{"compound": "Tl2WO4", "space_group": "P-3m1, No. 164", "system": "(0001) surface plane", "method": "r2SCAN+rVV10", "E_surf [J/m^2]": 0.20}
{"compound": "As2O5", "space_group": "C2/c, No. 15", "method": "evGW0 from r2SCAN", "minimum direct band gap (evGW0) [eV]": 5.10}
{"compound": "AgGeF5", "space_group": "C2/c, No. 15", "method": "DFT-r2SCAN", "V/N [Å^3/atom]": 14.9}
{"compound": "RbLi2Mn2SiAs", "space_group": "P4/nmm, No. 129", "method": "DFT-r2SCAN", "V/N [Å^3/atom]": 19.4}
{"compound": "Ba24LaO25", "space_group": "C2, No. 5", "method": "DFT-r2SCAN", "mass density [g cm⁻³]": 5.83, "formation energy ΔEcp relative to the most competing phases [meV/atom]": 66, "atomization energy per atom [eV atom⁻¹]": 5.19}
{"compound": "Na2MgRuH6", "space_group": "Fm-3m, No. 225", "method": "DFT-HSE06", "theoretical electronic band gap [eV]": 2.71}
{"compound": "ordered Sb2Se2.625S0.375", "space_group": "P-1, No. 2", "method": "r2SCAN+rVV10", "net spin moment [μB per atom]": 0.00}
{"compound": "K2Ra2BaO4", "space_group": "R-3m, No. 166", "method": "DFT-r2SCAN", "shear modulus [GPa]": 24, "Young's modulus [GPa]": 61}